With HSE06, we obtain for a random solid solution of Hf₀.₂₃₃Zr₀.₇₆₇S₃ (P2₁/m) a theoretical SOC-corrected band gap of 1.97 eV, a theoretical minimum direct band gap of 2.05 eV and a theoretical band gap bowing parameter of 0.05 eV.
With HSE06, we obtain for a random alloy of Ba0.25Ca0.75MoO4 (I41/a) a theoretical SOC-corrected band gap of 5.04 eV and a theoretical band gap bowing parameter of 0.12 eV.
Calculations on a random alloy of InP0.111Sb0.889 (F-43m) with HSE06 yield a theoretical SOC-corrected band gap of 0.17 eV and a theoretical band gap bowing parameter of 1.05 eV.
With r2SCAN+rVV10, we obtain for Ag₂BiTe₃ (P2₁/m) a theoretical SOC-corrected band gap of 0.00 eV.
With HSE06, we obtain for a random alloy of Hg0.629Cd0.371Te (F-43m) a theoretical SOC-corrected band gap of 0.25 eV and a theoretical band gap bowing parameter of 0.10 eV.
With HSE06, we obtain for a random solid solution of Ba₂Mg₀.₇₅Zn₀.₂₅TeO₆ (Fm3̄m) a theoretical SOC-corrected band gap of 3.54 eV and a theoretical band gap bowing parameter of 0.42 eV.
Calculations on a random alloy of Ca4Bi0.467P1.533O (I4/mmm) with HSE06 yield a theoretical SOC-corrected band gap of 1.52 eV, a theoretical minimum direct band gap of 2.06 eV, a theoretical band gap bowing parameter of 0.58 eV and an E_g bowing b including spin-orbit effects of 1.41 eV.
With HSE06, we obtain for a random solid solution of LuInSi₂O₇ (C2/m) a theoretical SOC-corrected band gap of 5.19 eV, a theoretical band gap bowing parameter of 1.61 eV and an E_g bowing b including spin-orbit effects of 1.75 eV.
With HSE06, we obtain for a random solid solution of SrW₀.₇₅Mo₀.₂₅O₄ (I4₁/a) a theoretical SOC-corrected band gap of 5.45 eV.
Calculations on a random solid solution of GaAlAs (10.9% Ga) (F4̄3m) with HSE06 yield a theoretical SOC-corrected band gap of 1.98 eV, a theoretical minimum direct band gap of 2.64 eV and a theoretical band gap bowing parameter of 0.08 eV.
Calculations on a random solid solution of Zr₀.₉₅Ce₀.₀₅O₂ (P2₁/c) with HSE06 yield a theoretical SOC-corrected band gap of 3.86 eV.
With HSE06, we obtain for a random alloy of SrW0.25Cr0.75O4 (I41/a) a theoretical SOC-corrected band gap of 3.97 eV, a theoretical minimum direct band gap of 4.04 eV and a theoretical band gap bowing parameter of 2.37 eV.
With HSE06, we obtain for a random alloy of MgSi0.875Ge0.125P2 (I-42d) a theoretical SOC-corrected band gap of 2.00 eV and a theoretical band gap bowing parameter of 0.08 eV.
With HSE06, we obtain for a random solid solution of Cu₀.₈₇₅Ag₀.₁₂₅AlSe₂ (I4̄2d) a theoretical SOC-corrected band gap of 2.23 eV and a theoretical band gap bowing parameter of 0.32 eV.
Calculations on a random solid solution of (Al₀.₈₇₅Y₀.₁₂₅)₂O₃ (R3̄c) with HSE06 yield a theoretical SOC-corrected band gap of 6.84 eV.
Calculations on a random solid solution of (Sb₀.₇₅Bi₀.₂₅)₂Se₃ (Pnma) with HSE06 yield a theoretical SOC-corrected band gap of 1.18 eV, a theoretical band gap bowing parameter of 0.12 eV and an E_g bowing b including spin-orbit effects of 0.51 eV.
Calculations on a random solid solution of C₀.₉₆₉Si₀.₀₃₁ (Fd3̄m) with HSE06 yield a theoretical SOC-corrected band gap of 4.84 eV and a theoretical band gap bowing parameter of 11.33 eV.
With r2SCAN+rVV10, we obtain for Te₃Y (Cmcm) a theoretical SOC-corrected band gap of 0.00 eV.
Calculations on a random alloy of In0.244Al0.756As (F-43m) with HSE06 yield a theoretical SOC-corrected band gap of 1.97 eV, a theoretical minimum direct band gap of 2.22 eV and a theoretical band gap bowing parameter of 0.12 eV.
Calculations on a random alloy of CuAl0.367Sc0.633O2 (R-3m) with HSE06 yield a theoretical SOC-corrected band gap of 3.53 eV, a theoretical minimum direct band gap of 3.65 eV and a theoretical band gap bowing parameter of 0.80 eV.
Calculations on a random solid solution of ScAlN (96.9% Sc) (Fm3̄m) with HSE06 yield a theoretical SOC-corrected band gap of 0.96 eV, a lowest direct bandgap E_g^dir at the computed k-points of 2.09 eV and a theoretical band gap bowing parameter of 3.45 eV.
With r2SCAN+rVV10, we obtain for Ge₃Te₄ (R3̄m) a theoretical SOC-corrected band gap of 0.00 eV.
Calculations on a random solid solution of LaLu₀.₅Sc₀.₅O₃ (Pnma) with HSE06 yield a theoretical SOC-corrected band gap of 5.73 eV, a theoretical band gap bowing parameter of 0.60 eV and an E_g bowing b including spin-orbit effects of 1.08 eV.
With HSE06, we obtain for a random solid solution of MgZnTe (63.6% Mg) (P6₃mc) a theoretical SOC-corrected band gap of 2.57 eV and a theoretical band gap bowing parameter of 0.75 eV.